Computed values

formula & space group & system & functional & remark & result \\
\hline
diffusion of the pair of substitutional S and a vacancy on Si sites along the Σ3 (111)[1-10] symmetric tilt grain boundary in fluorite NiSi2 & - & - & RPBE & not checked against measurements & defect segregation energy, E_seg, from the NiSi2 bulk to the boundary (negative for attraction) -0.30 eV \\
Mg3CdTe4 & P-43m & Na on Mg's site, an ordered alloy & r²SCAN+rVV10 with HSE06 band edges + a polaron self-interaction correction & not converged with the cell's size; this method missed its lab check on levels & ZPL energy for electron capture by the 0 charge state 2.07 eV; reorganisation energy λ for electron capture by a centre of charge 0 0.37 eV; average phonon energy ⟨ħω⟩ for electron trapping at a defect of charge 0 22 meV; Huang–Rhys factor S (lower bound, electron capture, q = 0) 16.7; configuration-coordinate crossing-point barrier for electron capture by the 0 charge state 1.95 eV; emission FWHM at 300 K for electron capture in charge state 0 0.34 eV \\
Mo/o-HfO2/Mo stack in short circuit ((001)-oriented Pca2_1 film, (110)-oriented metal) & - & 8 cation planes thick, bcc Mo strained to fit the film, abrupt single-domain model, polarization counted from cubic fluorite, with 1/2 N added for each outermost cation at its top interface, polarized toward the top interface & PBEsol on r²SCAN+rVV10 geometries & not checked against measurements & top-interface n-type SBH change from its stoichiometric value -0.50 eV \\
MgO (magnesium oxide) & Fm-3m, no. 225 & (Al_Mg + Ti_Mg) complex, charge +1, spin 1, about C2v symmetry, nucleus: Ti with 6 O at 2.14 to 2.17 Å, part of the defect and with the most spin & DD-PBE0 on HSE06 geometries & transition-metal guests' couplings missed their lab check; much of the isotropic part may be the PAW potential's error; the orbital term is left out, and may be large & isotropic part of the ⁴⁷Ti hyperfine tensor 40.0 MHz \\
atomic Cl on Si-terminated TaSi2(10-12) with 11.8 Si per nm² preadsorbed & - & periodic surface cell of 1.53 square nanometres & rev-vdW-DF2 & - & closest Cl(ads)–Si(surf) contact 2.09 Å \\
non-crystalline In-Zn oxide of metal composition In:Zn = 1:1 & - & In atom (bonded to 5 O; to 6 O without the defect; 2.32 Å from the defect) at an O vacancy (charge +2; the missing O was bonded to 2 In and 2 Zn; nearest metals Zn at 2.1 Å, Zn at 2.2 Å, In at 2.3 Å, In at 2.8 Å and In at 3.3 Å) & r2SCAN & not checked against measurements; a learned potential made the glass; without the cell's charged background, about 0.2 eV higher per unit of positive charge; with the core hole its sign may differ & initial-state contribution to the In 1s binding energy shift from the average over In atoms in the defect-free film 0.40 eV; ΔEB(In 1s, initial state) with respect to the same site in the defect-free cell 0.31 eV \\
HfO2 (hafnium oxide) & Pca21, no. 29 & (F_O + N_O) complex, charge -1, spin 1/2, on the O site with 3 Hf at a mean 2.10 Å and the O site with 4 Hf at a mean 2.18 Å, about C1 symmetry, nucleus: O with 4 Hf at 2.11 to 2.21 Å, 2.14 Å from the atom with the most spin & DD-PBE0 on HSE06 geometries & this charge is never the stable one; the electron may be partly the host's own & isotropic ¹⁷O HFCC -9.41 MHz; ¹⁷O dipolar hyperfine coupling T (A∥ = a_iso + 2T) -7.32 MHz; e²qQ/h for ¹⁷O 0.88 MHz; integrated spin magnetization in the atom's Voronoi volume 0.096 electrons \\
Ge(100)-(2×1):H,OH (one of each per dimer, OH at the same end of every dimer in a row) & - & those unreacted O-H bonds that were held in place (1 per cell) around the step O-H* + MoO2Cl2 → O-MoO2Cl* + HCl, slab model with a cell area of 1.3 nm² & finite-field PBEsol & not checked against measurements; the product may have lower forms; each bond is taken as a local mode & total integrated IR intensity of their stretching bands after the step (out-of-plane polarization) 5 km/mol \\
(0001) surface of β-Si3N4 bearing 6.0 NH2 and 6.0 NH per square nanometer & - & band of the antisymmetric Si-O stretch of O bonded to C and Si (one mode per cell) at the reacting site after the step N-H* + SiPh(OMe)3 → N-SiPh(OMe)2* + MeOH, slab model with a cell area of 1.5 nm² & rev-vdW-DF2 & such values missed their lab check in r2SCAN+rVV10; the product may have lower forms & ω_harm 792 cm^-1 \\
non-crystalline In-Ga oxide of metal composition In:Ga = 1:5 & - & Ga atom (bonded to 5 O at 1.88 to 2.06 Å), defect-free, melt-quenched sample 4 & LAK on r²SCAN geometries & such values missed their lab check; a learned potential made the glass; the sign means little, as η is near 1 & ⁷¹Ga C_Q -9.0 MHz \\
Ti2AlN & P63/mmc, no. 194 & point defect Ge_Al & PBEsol on r²SCAN geometries & not checked against measurements & solution energy of Ge relative to bulk Ge and bulk Al -0.36 eV \\
CH2 + O → CH + OH reaction with all species adsorbed on Ir(100) & - & - & rev-vdW-DF2 & this method missed its lab check; a lower minimum lies just before the saddle & activation barrier from reactants adsorbed at infinite separation 0.53 eV \\
amorphous In-Ga-Zn oxide (In:Ga:Zn = 2:3:1) & - & Zn atom (bonded to 5 O; to 4 O without the defect; 3.43 Å from the defect) at an O vacancy with one H 2.9 Å away (charge -1; as H on metal; the missing O was bonded to 2 In and 2 Ga; the metals nearest to the vacant site are Zn at 0.9 Å, In at 2.2 Å, In at 2.4 Å, Ga at 2.6 Å and Zn at 3.4 Å) & r2SCAN & not checked against measurements; a learned potential made the glass; metals trap two of the electrons, and in HSE06 such forms are almost never as stable as charge +1; without the cell's charged background, about 0.2 eV higher per unit of positive charge; with the core hole its sign may differ & initial-state contribution to the Zn 1s binding energy shift from the average over Zn atoms in the defect-free film -0.14 eV; ΔEB(Zn 1s, initial state) with respect to the same site in the defect-free cell 0.40 eV \\
a shorted capacitor of wurtzite Al0.67Sc0.33N (0001) between Mo(110) electrodes & - & 8 cation planes thick, ordered alloy with zigzag chains of the rarer cation, bcc Mo strained to fit the film, abrupt single-domain model, with Al in place of all the outermost cations at its top interface, polarized away from the top interface & RPBE on r²SCAN+rVV10 geometries & not checked against measurements & top-interface n-type SBH change from its stoichiometric value -0.08 eV \\
gas-phase conversion of SiH2Cl2 to SiH2ClOC(CH3)(O) via protonolysis by CH3C(O)OH with release of HCl & - & - & CCSD(T)//ωB97X-D3(BJ) & the same calculation in ωB97M-V missed its lab check on activation energies & enthalpy of activation at 298 K (singlet pathway, from separated reactants) 54.5 kJ/mol \\
[Au(C2H7NO)(OH)] in water & - & linear, singlet, ligand bound by 1 amine N, protonated at alcohol O; ligand, in any protonation state: ethanolamine & ωB97M-V/SMD//B3LYP-D4 with 12 explicit outer waters & - & intrinsic atomic orbital charge summed over the explicit outer waters -0.21 e \\